{"compound": "6-atom manganese cluster adsorbed on the α-cristobalite SiO2(101) surface bearing 2.4 trimethylsiloxy and 2.4 OH groups per nm²", "system": "lowest total energy among the structures sampled, no cluster-surface reaction", "method": "HSE06+D3(BJ)//r²SCAN+rVV10", "remark": "the same calculation in r2SCAN+rVV10 missed its lab check; an atom lies within the surface; may include a change of the surface itself; includes the cost of raising sunken adatoms to the surface; rests on an intact structure that is metastable against reacting with the surface; its magnetic state differs between methods", "binding energy per atom against isolated adatoms (positive if bound) [eV]": 0.50}
{"compound": "a-Hf0.5Zr0.5O2/a-SiO2 stack", "system": "Si atom (bonded to 4 O at 1.59 to 1.71 Å; 2.1 Å from the defect's centre; 1.7 Å into the amorphous SiO2 from the interface) at an O vacancy (charge +2; 0.3 Å into the amorphous Hf0.5Zr0.5O2 from the interface) in a stack", "method": "HSE06 ΔSCF", "remark": "atoms' shifts narrowly missed their lab check; one small model of the interface; includes a wider rearrangement of the stack; atoms move off their sites; the frozen core made Si's shifts 12% too large in test molecules", "core-level Si 2p binding-energy shift (relative to the mean line inside the amorphous SiO2 without the defect) [eV]": 1.49}